Relaxed structures from a DFT study of SiH3N(CH3)2 adsorbed on Ni/Si-terminated NiSi(111) precovered with 1.9 acac per nm²

They can include metastable forms and reference structures, such as a clean host or a free molecule. Learned potentials proposed many of the starting structures, and made any amorphous part.

A slab (C17H30NNi56O6Si65), relaxed in rev-vdW-DF2 with the first 68 atoms held:
175
Lattice="12.7812 0 0 -2.3901 12.0786 0 0 0 27.5" pbc="T T F"
Si 12.391 1.375 6
Si 5.402 4.395 6
Si 11.195 7.415 6
Si 4.207 10.434 6
Ni 7.761 0.351 6.214
Ni 0.773 3.371 6.214
Ni 6.566 6.391 6.214
Ni -0.422 9.41 6.214
Si 2.795 2.331 6.349
Si 8.588 5.351 6.349
Si 1.6 8.37 6.349
Si 7.393 11.39 6.349
Si 8.068 2.721 6.425
Si 1.08 5.741 6.425
Si 6.873 8.76 6.425
Si -0.115 11.78 6.425
Ni 10.09 1.681 6.56
Ni 3.102 4.701 6.56
Ni 8.895 7.721 6.56
Ni 1.907 10.74 6.56
Si 5.46 0.657 6.774
Si 11.253 3.677 6.774
Si 4.265 6.697 6.774
Si 10.058 9.716 6.774
Ni 4.741 2.824 7.511
Ni 10.534 5.844 7.511
Ni 3.546 8.863 7.511
Ni 9.339 11.883 7.511
Ni 1.213 1.257 7.78
Ni 7.007 4.277 7.78
Ni 0.018 7.296 7.78
Ni 5.811 10.316 7.78
Si 7.483 0.404 8.517
Si 0.494 3.424 8.517
Si 6.288 6.443 8.517
Si -0.701 9.463 8.517
Ni 8.646 2.4 8.731
Ni 1.658 5.42 8.731
Ni 7.451 8.439 8.731
Ni 0.463 11.459 8.731
Si 10.668 1.36 8.866
Si 3.16 1.75 8.942
Si 3.68 4.379 8.866
Si 8.953 4.77 8.942
Si 9.473 7.399 8.866
Si 1.965 7.789 8.942
Si 2.485 10.419 8.866
Si 7.758 10.809 8.942
Ni 5.182 0.71 9.077
Ni 10.975 3.73 9.077
Ni 3.987 6.749 9.077
Ni 9.78 9.769 9.077
Si 6.345 2.706 9.291
Si -0.643 5.725 9.291
Si 5.15 8.745 9.291
Si -1.838 11.765 9.291
Ni -0.167 1.853 10.028
Ni 5.627 4.873 10.028
Ni -1.362 7.892 10.028
Ni 4.432 10.912 10.028
Ni 9.087 0.286 10.296
Ni 2.099 3.305 10.296
Ni 7.892 6.325 10.296
Ni 0.903 9.345 10.296
Si 8.368 2.453 11.033
Si 1.38 5.472 11.033
Si 7.173 8.492 11.033
Si 0.185 11.512 11.033
Ni 3.742 1.447 11.247
Ni 2.554 7.486 11.239
Ni 8.325 10.483 11.231
Ni 9.532 4.475 11.262
Si 5.768 0.378 11.385
Si 11.538 3.386 11.424
Si 4.042 3.82 11.432
Si 4.567 6.43 11.425
Si 9.85 6.817 11.389
Si 10.339 9.432 11.382
Si 11.039 0.765 11.463
Ni -0.916 5.73 11.545
Si 2.854 9.834 11.456
Ni 6.059 2.735 11.558
Ni 4.886 8.791 11.604
Ni -2.115 11.781 11.573
Si 1.458 1.714 11.725
Si 7.241 4.736 11.775
Si 0.277 7.743 11.797
Si 6.04 10.804 11.812
Ni 7.71 0.892 12.547
Ni -0.543 9.934 12.582
Ni 0.624 3.934 12.68
Ni 6.415 6.968 12.721
Ni 9.967 2.315 12.843
Ni 2.963 5.363 12.825
Ni 8.757 8.326 12.795
Ni 1.765 11.427 12.793
Si 3.385 1.381 13.634
Ni 4.525 3.437 13.63
Si 9.184 4.363 13.634
Ni 10.339 6.406 13.559
Si 2.272 7.447 13.621
Si 8.284 10.411 13.599
Ni 11.635 0.392 13.722
Ni 3.315 9.569 13.711
Ni 1.096 1.661 13.878
Si 6.462 2.348 13.935
Ni 6.865 4.597 13.945
Ni -0.049 7.681 13.992
Si 10.681 8.701 13.958
Si -1.433 11.532 14.013
Si 3.682 11.942 13.962
Si 9.415 0.538 14.113
Si 11.87 2.68 14.09
Si -0.416 5.452 14.063
Si 4.851 5.712 14.092
Si 5.289 8.515 14.102
Ni 5.644 10.817 14.117
Si 2.327 3.646 14.209
Si 8.146 6.621 14.241
Si 1.087 9.741 14.209
H 6.741 9.732 14.498
O -0.521 4.913 15.658
O 5.401 7.936 15.672
O 0.465 10.281 15.687
C -0.925 10.641 15.73
O 2.182 3.995 15.849
C 10.911 9.37 15.8
C 11.95 3.517 15.876
C 4.977 6.569 15.879
O 8.033 6.98 15.899
O -0.256 7.66 16.033
H 9.812 3.878 16.1
H 2.896 7.145 16.197
H 9.964 9.675 16.269
Si 5.61 11.741 16.352
H 4.724 0.106 16.51
H 8.164 1.156 16.521
C 10.639 3.394 16.639
C 6.042 5.83 16.634
C -1.178 8.309 16.566
H 3.146 9.716 16.571
C 0.246 2.876 16.705
C 1.561 3.171 16.75
C 7.361 6.123 16.738
C 3.699 6.593 16.71
H 1.899 0.359 16.816
H 10.375 2.334 16.782
H 3.336 5.577 16.899
C -1.111 11.54 16.937
H -2.161 11.852 17.028
H 6.72 11.029 17.069
H 5.828 1.33 17.215
C 5.46 0.299 17.322
H 3.355 2.16 17.35
H 5.67 5.07 17.328
N 4.175 11.436 17.312
H -0.11 2.167 17.458
H 9.231 5.426 17.534
H 4.601 9.391 17.549
C 3.736 10.061 17.452
H 10.743 3.863 17.632
H 3.901 7.095 17.671
C 2.504 2.693 17.808
C 8.208 5.629 17.868
H -0.8 11.027 17.863
C -1.537 8.031 17.99
H 10.154 7.9 18.073
H 4.913 0.213 18.279
H 2.924 3.561 18.342
H 7.782 4.726 18.326
H 3.092 9.96 18.343
H -1.012 7.138 18.351
H 2.01 2.04 18.537
H 8.263 6.408 18.649
H -1.272 8.899 18.616

A slab (C17H30NNi56O6Si65), relaxed in rev-vdW-DF2 with the first 68 atoms held:
175
Lattice="12.7812 0 0 -2.3901 12.0786 0 0 0 27.5" pbc="T T F"
Si 12.391 1.375 6
Si 5.402 4.395 6
Si 11.195 7.415 6
Si 4.207 10.434 6
Ni 7.761 0.351 6.214
Ni 0.773 3.371 6.214
Ni 6.566 6.391 6.214
Ni -0.422 9.41 6.214
Si 2.795 2.331 6.349
Si 8.588 5.351 6.349
Si 1.6 8.37 6.349
Si 7.393 11.39 6.349
Si 8.068 2.721 6.425
Si 1.08 5.741 6.425
Si 6.873 8.76 6.425
Si -0.115 11.78 6.425
Ni 10.09 1.681 6.56
Ni 3.102 4.701 6.56
Ni 8.895 7.721 6.56
Ni 1.907 10.74 6.56
Si 5.46 0.657 6.774
Si 11.253 3.677 6.774
Si 4.265 6.697 6.774
Si 10.058 9.716 6.774
Ni 4.741 2.824 7.511
Ni 10.534 5.844 7.511
Ni 3.546 8.863 7.511
Ni 9.339 11.883 7.511
Ni 1.213 1.257 7.78
Ni 7.007 4.277 7.78
Ni 0.018 7.296 7.78
Ni 5.811 10.316 7.78
Si 7.483 0.404 8.517
Si 0.494 3.424 8.517
Si 6.288 6.443 8.517
Si -0.701 9.463 8.517
Ni 8.646 2.4 8.731
Ni 1.658 5.42 8.731
Ni 7.451 8.439 8.731
Ni 0.463 11.459 8.731
Si 10.668 1.36 8.866
Si 3.16 1.75 8.942
Si 3.68 4.379 8.866
Si 8.953 4.77 8.942
Si 9.473 7.399 8.866
Si 1.965 7.789 8.942
Si 2.485 10.419 8.866
Si 7.758 10.809 8.942
Ni 5.182 0.71 9.077
Ni 10.975 3.73 9.077
Ni 3.987 6.749 9.077
Ni 9.78 9.769 9.077
Si 6.345 2.706 9.291
Si -0.643 5.725 9.291
Si 5.15 8.745 9.291
Si -1.838 11.765 9.291
Ni -0.167 1.853 10.028
Ni 5.627 4.873 10.028
Ni -1.362 7.892 10.028
Ni 4.432 10.912 10.028
Ni 9.087 0.286 10.296
Ni 2.099 3.305 10.296
Ni 7.892 6.325 10.296
Ni 0.903 9.345 10.296
Si 8.368 2.453 11.033
Si 1.38 5.472 11.033
Si 7.173 8.492 11.033
Si 0.185 11.512 11.033
Ni 3.746 1.423 11.22
Ni 8.324 10.508 11.244
Ni 9.523 4.471 11.278
Ni 2.549 7.495 11.261
Si 5.764 0.373 11.404
Si 11.546 3.38 11.413
Si 4.046 3.773 11.447
Si 4.556 6.415 11.404
Si 9.836 6.841 11.374
Si 10.344 9.462 11.38
Si 2.86 9.829 11.426
Si 11.05 0.767 11.475
Ni -0.93 5.735 11.53
Ni 6.071 2.709 11.553
Ni 4.875 8.76 11.566
Ni -2.095 11.799 11.572
Si 1.457 1.727 11.766
Si 7.217 4.746 11.826
Si 0.272 7.727 11.814
Si 6.048 10.786 11.83
Ni 0.718 3.891 12.523
Ni -0.522 9.924 12.568
Ni 7.652 0.921 12.682
Ni 6.434 6.971 12.684
Ni 9.972 2.351 12.83
Ni 2.943 5.308 12.815
Ni 8.761 8.394 12.797
Ni 1.735 11.353 12.789
Ni 10.326 6.401 13.526
Si 3.431 1.331 13.612
Si 9.168 4.369 13.639
Ni 3.346 9.451 13.649
Si 8.062 10.446 13.629
Ni 11.674 0.409 13.685
Ni 4.602 3.416 13.657
Si 2.244 7.376 13.655
Si -0.553 5.273 13.879
Si 10.71 8.708 13.899
Ni 1.101 1.718 13.952
Si 11.908 2.802 14.044
Si 4.826 5.759 13.954
Ni -0.087 7.54 14.015
Si -1.336 11.569 14.009
Si 3.632 11.781 13.952
Si 6.685 2.508 14.092
Ni 6.894 4.754 14.085
Si 5.447 8.555 14.104
Ni 5.718 10.792 14.072
Si 9.459 0.647 14.208
Si 2.39 3.548 14.204
Si 8.204 6.722 14.196
Si 1.111 9.625 14.199
O 6.742 1.829 15.646
C 6.244 0.48 15.738
C 5.06 6.508 15.747
O 5.528 7.867 15.659
C 10.88 9.386 15.737
O 0.473 10.133 15.681
C -0.889 10.59 15.71
O 9.317 0.774 15.903
O 8.12 6.852 15.899
H 1.066 5.149 16.107
C 6.129 5.508 16.149
O -0.502 7.511 16.09
H 9.927 9.763 16.133
C 4.906 11.547 16.147
H 4.285 1.152 16.318
C 7.491 5.685 16.295
H 3.08 7.122 16.348
C 6.269 11.704 16.294
C -1.393 8.258 16.547
H 5.73 4.59 16.593
H 9.338 4.618 16.568
H 4.492 10.633 16.583
H 8.081 10.602 16.59
C 5.062 0.465 16.69
C 3.882 6.455 16.7
H 2.035 0.254 16.848
H 3.482 5.431 16.768
H 2.232 11.54 16.777
C -1.039 11.478 16.932
H -2.067 11.866 17.005
C 8.366 4.749 17.07
C 7.113 10.759 17.092
H 7.893 3.767 17.204
H 6.619 9.789 17.235
H 2.312 2.308 17.485
H 0.534 2.397 17.488
H -0.815 4.84 17.575
Si 0.647 5.161 17.561
H 5.38 0.813 17.689
H 4.193 6.783 17.707
H 9.721 7.753 17.731
C 10.786 7.996 17.891
H -0.791 10.927 17.856
C 1.431 2.591 18.098
H 8.572 5.192 18.06
H 7.326 11.217 18.073
H 0.954 6.471 18.199
H 11.282 7.165 18.404
N 1.487 3.981 18.507
H 10.817 8.906 18.511
H 3.594 4.042 18.854
H 1.401 1.921 18.977
C 2.628 4.284 19.348
H 2.64 5.35 19.613
H 2.584 3.697 20.284

A slab (C17H30NNi56O6Si65), relaxed in rev-vdW-DF2 with the first 68 atoms held:
175
Lattice="12.7812 0 0 -2.3901 12.0786 0 0 0 27.5" pbc="T T F"
Si 12.391 1.375 6
Si 5.402 4.395 6
Si 11.195 7.415 6
Si 4.207 10.434 6
Ni 7.761 0.351 6.214
Ni 0.773 3.371 6.214
Ni 6.566 6.391 6.214
Ni -0.422 9.41 6.214
Si 2.795 2.331 6.349
Si 8.588 5.351 6.349
Si 1.6 8.37 6.349
Si 7.393 11.39 6.349
Si 8.068 2.721 6.425
Si 1.08 5.741 6.425
Si 6.873 8.76 6.425
Si -0.115 11.78 6.425
Ni 10.09 1.681 6.56
Ni 3.102 4.701 6.56
Ni 8.895 7.721 6.56
Ni 1.907 10.74 6.56
Si 5.46 0.657 6.774
Si 11.253 3.677 6.774
Si 4.265 6.697 6.774
Si 10.058 9.716 6.774
Ni 4.741 2.824 7.511
Ni 10.534 5.844 7.511
Ni 3.546 8.863 7.511
Ni 9.339 11.883 7.511
Ni 1.213 1.257 7.78
Ni 7.007 4.277 7.78
Ni 0.018 7.296 7.78
Ni 5.811 10.316 7.78
Si 7.483 0.404 8.517
Si 0.494 3.424 8.517
Si 6.288 6.443 8.517
Si -0.701 9.463 8.517
Ni 8.646 2.4 8.731
Ni 1.658 5.42 8.731
Ni 7.451 8.439 8.731
Ni 0.463 11.459 8.731
Si 10.668 1.36 8.866
Si 3.16 1.75 8.942
Si 3.68 4.379 8.866
Si 8.953 4.77 8.942
Si 9.473 7.399 8.866
Si 1.965 7.789 8.942
Si 2.485 10.419 8.866
Si 7.758 10.809 8.942
Ni 5.182 0.71 9.077
Ni 10.975 3.73 9.077
Ni 3.987 6.749 9.077
Ni 9.78 9.769 9.077
Si 6.345 2.706 9.291
Si -0.643 5.725 9.291
Si 5.15 8.745 9.291
Si -1.838 11.765 9.291
Ni -0.167 1.853 10.028
Ni 5.627 4.873 10.028
Ni -1.362 7.892 10.028
Ni 4.432 10.912 10.028
Ni 9.087 0.286 10.296
Ni 2.099 3.305 10.296
Ni 7.892 6.325 10.296
Ni 0.903 9.345 10.296
Si 8.368 2.453 11.033
Si 1.38 5.472 11.033
Si 7.173 8.492 11.033
Si 0.185 11.512 11.033
Ni 3.748 1.421 11.215
Ni 8.325 10.507 11.247
Ni 9.518 4.473 11.278
Ni 2.549 7.494 11.254
Si 5.768 0.375 11.403
Si 11.541 3.384 11.402
Si 4.046 3.771 11.447
Si 4.557 6.417 11.403
Si 9.834 6.845 11.383
Si 10.347 9.461 11.385
Si 2.859 9.83 11.424
Si 11.048 0.767 11.475
Ni -0.932 5.737 11.533
Ni 6.073 2.711 11.553
Ni 4.875 8.762 11.566
Ni -2.095 11.8 11.57
Si 1.461 1.725 11.764
Si 7.215 4.751 11.828
Si 0.271 7.728 11.816
Si 6.048 10.785 11.833
Ni 0.717 3.886 12.508
Ni -0.524 9.929 12.576
Ni 7.654 0.922 12.683
Ni 6.428 6.978 12.693
Ni 9.969 2.354 12.831
Ni 2.94 5.305 12.811
Ni 8.767 8.401 12.806
Ni 1.74 11.36 12.783
Ni 10.325 6.411 13.539
Si 3.431 1.336 13.607
Si 9.165 4.377 13.644
Si 2.253 7.386 13.645
Ni 3.345 9.462 13.648
Si 8.068 10.45 13.634
Ni 11.671 0.415 13.686
Ni 4.603 3.417 13.653
Ni 1.103 1.716 13.947
Si -0.552 5.278 13.877
Si 10.717 8.713 13.927
Si 11.915 2.808 14.01
Si 4.817 5.756 13.954
Ni -0.071 7.55 14.021
Si -1.353 11.567 14.018
Si 3.634 11.789 13.954
Si 6.689 2.514 14.092
Ni 6.889 4.76 14.086
Si 5.427 8.55 14.118
Ni 5.718 10.79 14.075
Si 9.457 0.646 14.208
Si 2.389 3.546 14.214
Si 8.196 6.733 14.204
Si 1.112 9.645 14.202
O 6.751 1.834 15.644
C 6.247 0.487 15.739
O 5.468 7.862 15.675
O 0.49 10.178 15.681
C -0.881 10.611 15.725
C 5.017 6.496 15.753
C 10.917 9.378 15.771
O 9.318 0.773 15.903
O 8.084 6.88 15.902
O -0.397 7.54 16.074
C 4.905 11.55 16.148
C 6.101 5.516 16.161
H 9.965 9.724 16.2
H 4.292 1.17 16.328
C 7.461 5.711 16.304
H 3.017 7.079 16.335
C 6.269 11.703 16.295
H 5.717 4.592 16.606
H 9.321 4.681 16.584
C -1.288 8.266 16.562
H 4.488 10.639 16.586
H 8.08 10.598 16.59
C 5.067 0.479 16.695
H 3.427 5.388 16.74
C 3.822 6.415 16.689
H 1.973 0.334 16.829
H 2.234 11.556 16.784
H 10.875 3.028 16.855
H -0.049 4.877 16.943
C -1.038 11.511 16.942
H -2.085 11.83 17.048
C 8.345 4.79 17.084
C 7.113 10.757 17.093
H 7.891 3.799 17.216
H 6.617 9.789 17.239
H 12.118 1.829 17.262
H 1.091 3.553 17.299
H 5.393 0.824 17.692
C 11.42 2.563 17.702
H 4.114 6.735 17.704
C 0.378 4.261 17.762
H 9.925 7.677 17.848
C 10.981 7.987 17.939
H -0.725 10.988 17.862
H 8.541 5.236 18.076
H 7.328 11.216 18.074
H 10.683 2.018 18.311
H 0.942 4.931 18.428
H -1.224 7.188 18.421
N -0.639 3.534 18.507
H 10.994 8.898 18.556
H 10.403 5.198 19.814
Si 11.476 4.15 19.97
H 10.857 3.013 20.713
H -0.199 4.78 20.748

A slab (C17H30NNi56O6Si65), relaxed in rev-vdW-DF2 with the first 68 atoms held:
175
Lattice="12.7812 0 0 -2.3901 12.0786 0 0 0 32.5" pbc="T T F"
Si 12.391 1.375 6
Si 5.402 4.395 6
Si 11.195 7.415 6
Si 4.207 10.434 6
Ni 7.761 0.351 6.214
Ni 0.773 3.371 6.214
Ni 6.566 6.391 6.214
Ni -0.422 9.41 6.214
Si 2.795 2.331 6.349
Si 8.588 5.351 6.349
Si 1.6 8.37 6.349
Si 7.393 11.39 6.349
Si 8.068 2.721 6.425
Si 1.08 5.741 6.425
Si 6.873 8.76 6.425
Si -0.115 11.78 6.425
Ni 10.09 1.681 6.56
Ni 3.102 4.701 6.56
Ni 8.895 7.721 6.56
Ni 1.907 10.74 6.56
Si 5.46 0.657 6.774
Si 11.253 3.677 6.774
Si 4.265 6.697 6.774
Si 10.058 9.716 6.774
Ni 4.741 2.824 7.511
Ni 10.534 5.844 7.511
Ni 3.546 8.863 7.511
Ni 9.339 11.883 7.511
Ni 1.213 1.257 7.78
Ni 7.007 4.277 7.78
Ni 0.018 7.296 7.78
Ni 5.811 10.316 7.78
Si 7.483 0.404 8.517
Si 0.494 3.424 8.517
Si 6.288 6.443 8.517
Si -0.701 9.463 8.517
Ni 8.646 2.4 8.731
Ni 1.658 5.42 8.731
Ni 7.451 8.439 8.731
Ni 0.463 11.459 8.731
Si 10.668 1.36 8.866
Si 3.16 1.75 8.942
Si 3.68 4.379 8.866
Si 8.953 4.77 8.942
Si 9.473 7.399 8.866
Si 1.965 7.789 8.942
Si 2.485 10.419 8.866
Si 7.758 10.809 8.942
Ni 5.182 0.71 9.077
Ni 10.975 3.73 9.077
Ni 3.987 6.749 9.077
Ni 9.78 9.769 9.077
Si 6.345 2.706 9.291
Si -0.643 5.725 9.291
Si 5.15 8.745 9.291
Si -1.838 11.765 9.291
Ni -0.167 1.853 10.028
Ni 5.627 4.873 10.028
Ni -1.362 7.892 10.028
Ni 4.432 10.912 10.028
Ni 9.087 0.286 10.296
Ni 2.099 3.305 10.296
Ni 7.892 6.325 10.296
Ni 0.903 9.345 10.296
Si 8.368 2.453 11.033
Si 1.38 5.472 11.033
Si 7.173 8.492 11.033
Si 0.185 11.512 11.033
Ni 3.747 1.422 11.217
Ni 8.325 10.507 11.246
Ni 9.519 4.472 11.277
Ni 2.55 7.495 11.258
Si 5.767 0.374 11.403
Si 11.542 3.381 11.406
Si 4.046 3.771 11.447
Si 4.557 6.417 11.405
Si 9.834 6.843 11.383
Si 10.345 9.46 11.384
Si 2.861 9.829 11.425
Si 11.048 0.767 11.476
Ni -0.933 5.735 11.531
Ni 6.073 2.71 11.553
Ni 4.877 8.76 11.569
Ni -2.097 11.799 11.57
Si 1.461 1.724 11.765
Si 7.217 4.75 11.828
Si 0.272 7.727 11.818
Si 6.05 10.786 11.833
Ni 0.717 3.885 12.507
Ni -0.523 9.927 12.575
Ni 7.652 0.922 12.683
Ni 6.433 6.974 12.691
Ni 9.973 2.354 12.833
Ni 2.942 5.306 12.812
Ni 8.767 8.398 12.809
Ni 1.74 11.36 12.783
Ni 10.329 6.411 13.538
Si 3.434 1.335 13.61
Si 9.169 4.375 13.642
Si 2.25 7.385 13.649
Si 8.07 10.449 13.634
Ni 11.673 0.418 13.688
Ni 4.603 3.417 13.655
Ni 3.346 9.459 13.651
Si -0.546 5.277 13.881
Si 10.716 8.714 13.925
Ni 1.105 1.717 13.95
Si 11.917 2.811 14.038
Si 4.82 5.756 13.957
Ni -0.072 7.548 14.022
Si -1.353 11.567 14.014
Si 3.635 11.786 13.953
Si 6.688 2.51 14.094
Ni 6.889 4.755 14.089
Si 5.44 8.552 14.115
Ni 5.72 10.79 14.074
Si 9.459 0.647 14.209
Si 2.386 3.548 14.212
Si 8.202 6.723 14.208
Si 1.113 9.646 14.203
O 6.75 1.829 15.647
C 6.25 0.48 15.74
O 5.489 7.861 15.671
O 0.486 10.178 15.681
C -0.885 10.611 15.722
C 5.026 6.498 15.754
C 10.913 9.381 15.769
O 9.323 0.769 15.903
O 8.098 6.852 15.91
O -0.405 7.535 16.074
C 4.91 11.543 16.144
C 6.102 5.509 16.161
H 9.96 9.726 16.195
H 4.297 1.159 16.342
C 7.464 5.688 16.307
C 6.273 11.7 16.293
H 3.04 7.112 16.352
H 5.707 4.588 16.601
H 9.31 4.622 16.605
C -1.299 8.261 16.556
H 4.493 10.63 16.58
H 8.076 10.577 16.576
C 5.073 0.465 16.699
C 3.836 6.434 16.697
H 1.985 0.328 16.825
H 3.423 5.414 16.75
H 2.24 11.541 16.782
C -1.047 11.52 16.932
H -2.089 11.867 17.013
C 8.333 4.756 17.095
C 7.117 10.753 17.088
H 7.857 3.775 17.23
H 6.612 9.791 17.249
H 5.405 0.8 17.697
H 4.142 6.745 17.711
H 9.882 7.718 17.822
C 10.953 7.969 17.925
H -0.764 10.996 17.86
H 8.525 5.205 18.086
H 7.349 11.22 18.061
H -1.291 7.131 18.384
H 11.012 8.863 18.564
H 6.217 5.352 19.755
H 5.792 3.626 19.901
C 6.203 4.496 20.455
H 4.06 6.096 20.647
H 7.241 4.265 20.73
H 3.483 4.418 20.836
C 4.061 5.226 21.327
N 5.426 4.831 21.635
H 3.529 5.514 22.245
Si 5.816 4.177 23.187
H 7.299 4.213 23.337
H 5.374 2.756 23.406
H 5.139 5.017 24.217

A slab (C17H30NNi56O6Si65), relaxed in rev-vdW-DF2 with the first 68 atoms held:
175
Lattice="12.7812 0 0 -2.3901 12.0786 0 0 0 32.5" pbc="T T F"
Si 12.391 1.375 6
Si 5.402 4.395 6
Si 11.195 7.415 6
Si 4.207 10.434 6
Ni 7.761 0.351 6.214
Ni 0.773 3.371 6.214
Ni 6.566 6.391 6.214
Ni -0.422 9.41 6.214
Si 2.795 2.331 6.349
Si 8.588 5.351 6.349
Si 1.6 8.37 6.349
Si 7.393 11.39 6.349
Si 8.068 2.721 6.425
Si 1.08 5.741 6.425
Si 6.873 8.76 6.425
Si -0.115 11.78 6.425
Ni 10.09 1.681 6.56
Ni 3.102 4.701 6.56
Ni 8.895 7.721 6.56
Ni 1.907 10.74 6.56
Si 5.46 0.657 6.774
Si 11.253 3.677 6.774
Si 4.265 6.697 6.774
Si 10.058 9.716 6.774
Ni 4.741 2.824 7.511
Ni 10.534 5.844 7.511
Ni 3.546 8.863 7.511
Ni 9.339 11.883 7.511
Ni 1.213 1.257 7.78
Ni 7.007 4.277 7.78
Ni 0.018 7.296 7.78
Ni 5.811 10.316 7.78
Si 7.483 0.404 8.517
Si 0.494 3.424 8.517
Si 6.288 6.443 8.517
Si -0.701 9.463 8.517
Ni 8.646 2.4 8.731
Ni 1.658 5.42 8.731
Ni 7.451 8.439 8.731
Ni 0.463 11.459 8.731
Si 10.668 1.36 8.866
Si 3.16 1.75 8.942
Si 3.68 4.379 8.866
Si 8.953 4.77 8.942
Si 9.473 7.399 8.866
Si 1.965 7.789 8.942
Si 2.485 10.419 8.866
Si 7.758 10.809 8.942
Ni 5.182 0.71 9.077
Ni 10.975 3.73 9.077
Ni 3.987 6.749 9.077
Ni 9.78 9.769 9.077
Si 6.345 2.706 9.291
Si -0.643 5.725 9.291
Si 5.15 8.745 9.291
Si -1.838 11.765 9.291
Ni -0.167 1.853 10.028
Ni 5.627 4.873 10.028
Ni -1.362 7.892 10.028
Ni 4.432 10.912 10.028
Ni 9.087 0.286 10.296
Ni 2.099 3.305 10.296
Ni 7.892 6.325 10.296
Ni 0.903 9.345 10.296
Si 8.368 2.453 11.033
Si 1.38 5.472 11.033
Si 7.173 8.492 11.033
Si 0.185 11.512 11.033
Ni 3.748 1.422 11.216
Ni 2.551 7.494 11.25
Ni 8.326 10.508 11.246
Ni 9.52 4.473 11.278
Si 5.769 0.374 11.403
Si 11.541 3.38 11.406
Si 4.044 3.773 11.447
Si 4.557 6.417 11.403
Si 9.834 6.845 11.382
Si 10.348 9.459 11.382
Si 2.86 9.829 11.423
Si 11.045 0.767 11.479
Ni -0.932 5.733 11.527
Ni 6.071 2.709 11.555
Ni 4.876 8.759 11.565
Ni -2.1 11.795 11.567
Si 1.461 1.72 11.762
Si 7.217 4.75 11.825
Si 0.277 7.723 11.821
Si 6.052 10.782 11.833
Ni 0.72 3.879 12.501
Ni -0.516 9.925 12.575
Ni 7.657 0.917 12.682
Ni 6.428 6.974 12.694
Ni 9.973 2.354 12.838
Ni 2.94 5.308 12.812
Ni 8.773 8.405 12.811
Ni 1.744 11.36 12.786
Ni 10.334 6.411 13.536
Si 3.429 1.334 13.606
Si 9.168 4.377 13.639
Si 2.275 7.394 13.643
Si 8.069 10.451 13.636
Ni 11.681 0.422 13.693
Ni 4.603 3.415 13.658
Ni 3.353 9.471 13.652
Si -0.544 5.272 13.877
Si 10.731 8.709 13.924
Ni 1.108 1.717 13.954
Si 11.92 2.813 14.043
Si 4.819 5.758 13.953
Ni -0.055 7.54 14.026
Si -1.336 11.568 14.011
Si 3.642 11.79 13.951
Si 6.699 2.513 14.088
Ni 6.89 4.757 14.085
Si 5.433 8.547 14.119
Ni 5.722 10.787 14.076
Si 9.467 0.645 14.214
Si 2.385 3.55 14.209
Si 8.206 6.727 14.202
Si 1.119 9.644 14.208
O 6.748 1.836 15.642
C 6.248 0.488 15.735
O 5.489 7.857 15.674
O 0.493 10.176 15.686
C -0.877 10.611 15.723
C 5.031 6.493 15.755
C 10.921 9.379 15.768
O 9.317 0.778 15.908
O 8.101 6.855 15.902
O -0.397 7.535 16.082
C 4.906 11.552 16.146
C 6.109 5.501 16.152
H 9.968 9.727 16.191
H 4.291 1.167 16.322
C 7.472 5.681 16.284
C 6.269 11.71 16.3
H 3.044 7.096 16.353
H 9.327 4.621 16.54
H 5.72 4.578 16.593
C -1.294 8.26 16.56
H 4.491 10.641 16.587
H 8.086 10.62 16.613
C 5.067 0.476 16.689
C 3.844 6.423 16.7
H 1.995 0.321 16.836
H 3.436 5.401 16.755
H 2.234 11.552 16.773
C -1.039 11.514 16.938
C 8.355 4.742 17.047
H -2.08 11.863 17.02
C 7.111 10.767 17.105
H 7.891 3.755 17.174
H 6.622 9.793 17.239
H 5.389 0.819 17.687
H 4.148 6.74 17.712
H 9.893 7.645 17.799
C 10.945 7.962 17.923
H -0.758 10.984 17.864
H 8.559 5.18 18.04
H 7.308 11.223 18.091
H -1.262 7.162 18.406
H 10.934 8.866 18.551
H 9.32 5.077 20.227
H 8.962 3.337 20.4
C 8.904 4.32 20.916
H 7.843 4.558 21.08
H 11.492 4.836 21.31
H 11.274 3.088 21.602
C 11.057 4.099 22.009
N 9.632 4.341 22.174
H 11.578 4.199 22.972
Si 8.849 3.876 23.646
H 7.499 4.51 23.664
H 8.658 2.393 23.81
H 9.694 4.35 24.781
